Calculated properties

layered hexagonal phase of Al0.75Sc0.25N with a gallium cation fraction of 8.33%, constrained to stay flat, epitaxially strained to the (0001) plane of the wurtzite phase at +3% biaxial strain, single Al32Sc12Ga4N48 SQS | PBEsol (remark: not checked against measurements) | energy relative to the wurtzite film: 94.1 meV per formula unit
layered hexagonal (held flat) GaN with Y on 16.7% of the cation sites, clamped to the wurtzite phase's (0001) plane at +2% biaxial strain, one quasi-random Ga40Y8N48 cell | LDA (remark: not checked against measurements) | energy relative to the wurtzite film: 351.6 meV per formula unit
layered hexagonal phase of AlN with an yttrium cation fraction of 16.7%, constrained to stay flat, epitaxially strained to the (0001) plane of the wurtzite phase at -2% biaxial strain, single Al40Y8N48 SQS | PBEsol (remark: not checked against measurements) | energy relative to the wurtzite film: 494.3 meV per formula unit
layered hexagonal phase of ZnO with a magnesium cation fraction of 50%, constrained to stay flat, epitaxially strained to the (0001) plane of the wurtzite phase at +1% biaxial strain, single Zn24Mg24O48 SQS | HSE06 on r²SCAN+rVV10 geometries (remark: not checked against measurements) | energy relative to the wurtzite film: 151.6 meV per formula unit